Calculated properties

SnPS<sub>3</sub> in R-3, no. 148, ultrathin sheet, 1 layer
functional: r²SCAN+rVV10
mean NN distance: 2.199 angstrom
vertical height h between the lowest and highest atoms: 3.333 angstrom
lattice constant a: 6.574 angstrom

Ga<sub>2</sub>Zr<sub>3</sub> (100) in P4/mbm, no. 127, 11.0 Å film
functional: LDA
work function Φ: 3.98 eV

Hf2TiC3 in Immm, (001) surface, 4.8 Å film
functional: r2SCAN
remark: doubtful: it includes the strain energy of another functional's geometry
surface energy: 3.95 J/m²

AgCuAl3 in P3m1, (11-20) surface, 6.3 Å film
functional: PBE+D3(BJ)
work function Φ: 4.61 eV

Sb<sub>2</sub>S<sub>3</sub> in Pnma, no. 62, ultrathin sheet, 1 layer
functional: LDA
remark: doubtful: it includes the strain energy of another functional's geometry
heat of formation: -0.26 eV/atom

TaMoS2Se2 in P-6m2, Fe substituting for Ta, 1 in 4
functional: MACE-MPA-0 (machine-learned potential)
remark: doubtful: it includes the strain energy of another functional's geometry
substitution energy: 2.39 eV

NiPdSi<sub>2</sub> in P2<sub>1</sub>/m, no. 11
functional: MACE-MPA-0 (machine-learned potential)
remark: without LO-TO splitting
top zone-centre optical mode: 352 1/cm

InGaN2 in P3m1, (11-20) surface, 8.4 Å film
functional: PBEsol
VBM depth below vacuum: 5.44 eV

Ga4AlAs5 in Imm2
functional: PBEsol
lattice constant a: 4.010 angstrom
b-axis lattice constant: 20.04 angstrom
c lattice constant: 5.664 angstrom

WNbSi<sub>4</sub> (010) in Cmmm, no. 65, 8.0 Å film
functional: SevenNet-0 (machine-learned potential)
surface energy: 1.28 J/m²

rutile SnO2 in P42/mnm, (100) surface, 9.5 Å film
functional: LDA
remark: doubtful: it includes the strain energy of another functional's geometry
surface energy: 1.61 J/m²

GaAlSc<sub>6</sub>Y<sub>2</sub>N<sub>10</sub> in P1, no. 1
functional: SevenNet-l3i5 (machine-learned potential)
volume: 11.9 Å3/atom

ordered Mg<sub>0.5</sub>Zn<sub>0.5</sub>O in R-3m, no. 166, N-for-O substitution (next to 3 Mg and 3 Zn), 1 in 16
functional: LDA
maximum local spin moment: 0.534 μ_B

MoW<sub>2</sub>S<sub>5</sub>Se in Cm, no. 8, ultrathin sheet, 1 layer
functional: PBE+D3(BJ)
remark: doubtful
electron affinity χ: 4.01 eV

ordered In<sub>0.5</sub>Al<sub>0.5</sub>N (110) in I-42d, no. 122, 8.3 Å film
functional: PBE0@PBE
VBM depth below vacuum: 6.46 eV

BN in P-6m2, no. 187, ultrathin sheet, 3 layers
functional: HSE06@PBE
VBM depth below vacuum: 6.58 eV

rock-salt SrTe in Fm-3m, no. 225, neutral Sr vacancy defect, 32-atom cell, Te-rich
functional: r2SCAN
formation enthalpy: 2.43 eV

GeSnPCl (11-20) in R3m, no. 160, 5.9 Å film
functional: PBEsol
calculated minimum direct band gap: 0.611 eV

1T-VS<sub>2</sub>
functional: PBE+D3(BJ)
average DOS within approximately ±0.4 eV of the Fermi level: 0.603 states/eV per atom

PtCoFe (11-20) in P3m1, no. 156, 5.3 Å film
functional: PBEsol
work function Φ: 4.74 eV

rutile WO<sub>2</sub> (001) in P4<sub>2</sub>/mnm, no. 136, 5.3 Å film
functional: PBE
average DOS within approximately ±0.2 eV of the Fermi level: 0.186 states/eV per atom

Ni2Al5 in C2/m, (100) surface, 13.3 Å film
functional: LDA
remark: doubtful: it includes the strain energy of another functional's geometry
surface energy: 1.36 J/m²

TaHfCN in R3m, no. 160, neutral Hf antisite on the Ta site, 28-atom cell
functional: r2SCAN
average DOS within approximately ±0.4 eV of the Fermi level: 0.259 states/eV per atom

InSe, ultrathin sheet
functional: vdW-DF-cx
VBM depth below vacuum: 5.45 eV